{"formula": "bare α-quartz SiO2(0001), closed by siloxane bridges", "case": "band of the antisymmetric Si-O stretch of O bonded to Hf and two Si (the lower in wavenumber of 2 such; one mode per cell) at the reacting site after the step HfCl4 → HfCl3* + Cl*, computational cell 1.4 nm² in area", "xc": "DFT-PBEsol", "remark": "not checked against measurements; the product may have lower forms; rough, from few k-points", "infrared intensity (per cell, summed over both in-plane directions) [km/mol]": 1200}
{"formula": "β-Si3N4(0001) with 6.0 NH2/nm² and 6.0 NH/nm²", "case": "band of the wag of NH2 bonded to two Si (one mode per cell) at the reacting site after the step N-MoCl4* + NH3 → N-MoCl3(NH2)* + HCl (earlier: MoCl5 binds at N-H and loses Cl as HCl; one surface proton had also moved), computational cell 1.5 nm² in area", "xc": "r2SCAN+rVV10", "remark": "not checked against measurements; the product may have lower forms", "infrared intensity (per cell, field normal to the surface) [km/mol]": 7.7}
{"formula": "otherwise H-covered Si(110)", "case": "band of the bend of SiH bonded to two Cl and Ge (the higher in wavenumber of 2 such; one mode per cell) at the reacting site after the step SiH2Cl2(g) → SiHCl2* + H* (at two bonded surface atoms (bare Ge and bare Ge)), 1.3 nm² cell", "xc": "r2SCAN+rVV10", "remark": "not checked against measurements; this method's intensities are noisy on Si and Ge, and weak ones by twofold or more; the product may have lower forms", "infrared intensity (per cell, field normal to the surface) [km/mol]": 0.0}